DFT results

Si: the Si(001) surface with 2 N and 2 H added, structure bec6ad / r²SCAN / net change in energy since the start: -0.24 eV
SiC: 4H-SiC with 1 C and 1 N added, and 2 Si removed, structure bb7d85 / PBEsol / net change in energy since the start: -7.39 eV
HfO2: polar orthorhombic HfO2 with 5 H added, in charge state +1, structure 42162a / r²SCAN / net change in energy since the start: 0.03 eV
Cu(100) + 1 Cu + 2 Si (structure 747941) / PBEsol / net change in energy since the start: 0.21 eV
SiO2: α-quartz with 2 F and 2 H added, and 1 O removed, in charge state +2, structure a57345 / r²SCAN / net change in energy since the start: -1.18 eV
TiN: the TiN(001) surface with 2 Cl and 1 H added, and 1 Ti removed, structure 6cc393 / PBEsol / net change in energy since the start: -0.38 eV
Ge: germanium with 1 B, 1 C and 1 H added, and 2 Ge removed, structure 943d7b / PBEsol / net change in energy since the start: 0.55 eV
Al2O3: α-Al2O3 with 1 Al and 1 H added, in charge state +2, structure 64d459 / PBEsol / net change in energy since the start: -3.50 eV
WSe2: monolayer WSe2 with 2 O and 1 H added, and 1 Se removed, structure fa8547 / r²SCAN / net change in energy since the start: -3.69 eV
GaAs: GaAs with 2 N and 1 H added, and 2 As and 1 Ga removed, in charge state −2, structure 2a717a / PBEsol / net change in energy since the start: 4.02 eV
Ru: the Ru(0001) surface with 1 C and 1 O added, structure 8f48d9 / PBEsol / net change in energy since the start: -1.11 eV
C: diamond with 4 H added, in charge state −1, structure cc029a / r²SCAN / net change in energy since the start: -6.67 eV
MgO: MgO with 1 B, 1 O and 2 H added, and 2 Mg removed, in charge state −1, structure d0785a / r²SCAN / net change in energy since the start: -7.67 eV
GaN: the GaN(10−10) surface with 2 O and 1 H added, and 1 N removed, structure 1a788d / PBEsol / net change in energy since the start: -0.35 eV
MoS2: monolayer MoS2 with 1 C and 1 H added, and 3 S removed, structure f3ffe8 / PBEsol / net change in energy since the start: 0.36 eV